{"compound": "HfNbAsP", "space_group": "P6_3mc", "system": "same cell size and shape as HfZrAsP", "method": "DFT (PBEsol)", "density of states within about 0.2 eV of the Fermi level [states/eV per atom]": 0.469}
{"compound": "Ga3N2As", "space_group": "P3m1", "system": "under biaxial strain of +2% in the (10-10) plane, other dimensions fixed", "method": "r2SCAN+rVV10+SOC", "density of states within about 0.4 eV of the Fermi level [states/eV per atom]": 0.089, "energy relative to the unstrained cell [meV/atom]": 10.63, "mean in-plane stress, positive in tension [GPa]": 5.564}
{"compound": "NaRhF6", "space_group": "R-3", "system": "ε_biax = -0.8% in the (0001) plane", "method": "DFT (PBEsol)", "remark": "without LO-TO splitting", "highest zone-center phonon frequency [cm-1]": 641}
{"compound": "TaVPd10", "space_group": "C2/m", "method": "PBEsol+SOC", "net magnetic moment [μB/atom]": 0.10}
{"compound": "Ga2Se3", "space_group": "I4_1md", "method": "SOGGA", "remark": "without LO-TO splitting", "highest zone-center phonon frequency [cm-1]": 304}
{"compound": "Sr2CaSbCl3", "space_group": "P4/mmm", "method": "PBEsol+D3", "hole mass (harmonic mean over directions) [m_e]": 0.294, "shear modulus (Hill average) [GPa]": 19.91, "Young's modulus (Hill average) [GPa]": 49.65, "elastic constant C11 [GPa]": 78.35, "elastic constant C12 [GPa]": 6.05, "elastic constant C13 [GPa]": 7.51}
{"compound": "Mg2Cd2S3Te", "space_group": "Cmmm", "method": "PBEsol+D3(BJ)", "density of states within about 0.2 eV of the Fermi level [states/eV per atom]": 0.095}
{"compound": "HfWGa", "space_group": "Imma", "method": "HSE06 hybrid DFT", "formation energy [eV/atom]": -0.26}
{"compound": "CdSnZn2Te4", "space_group": "C2/m", "method": "DFT (PBEsol)", "density of states within about 0.2 eV of the Fermi level [states/eV per atom]": 0.169}
{"compound": "InGa2Al3As6", "space_group": "P3m1", "system": "+3% biaxial strain in the (0001) plane", "method": "HSE06 hybrid DFT", "lowest optical phonon at the zone centre (negative if imaginary) [cm⁻¹]": 36.81}
{"compound": "WVIr2", "space_group": "P4/mmm", "method": "SCAN", "density of states within about 0.2 eV of the Fermi level [states/eV per atom]": 0.726, "mean Fermi velocity [10⁵ m/s]": 5.109}
{"compound": "TaTiHf2Nb2Si4", "space_group": "P2/m", "method": "PET-OMat-S (machine-learned potential)", "shear modulus (Hill average) [GPa]": 103.4, "Young's modulus (Hill average) [GPa]": 257.2, "highest zone-centre vibration of the computed cell [cm⁻¹]": 458.0, "energy of mixing from TaTiNb4Si4 and TaTiHf4Si4 in the P4/m structure [meV/atom]": 4.057, "Poisson's ratio (Hill average)": 0.244, "longitudinal speed of sound in a polycrystal [km/s]": 5.865}
{"compound": "BaAl2Zn2", "space_group": "I4/mmm", "method": "DFT-LDA", "volume [Å³/atom]": 20.9}
{"compound": "Zn2TeSe", "space_group": "P-4m2", "method": "SOGGA", "energy of mixing from ZnTe and ZnSe in the F-43m structure [meV/atom]": 22.75}
{"compound": "TiPtS2Se2", "space_group": "P-3m1", "system": "at 6 GPa", "method": "r2SCAN+D3(BJ)+SOC", "density of states within about 0.2 eV of the Fermi level [states/eV per atom]": 0.206}
{"compound": "Bi7SbO12", "space_group": "P1", "method": "DFT (PBEsol)", "static dielectric constant": 30.2}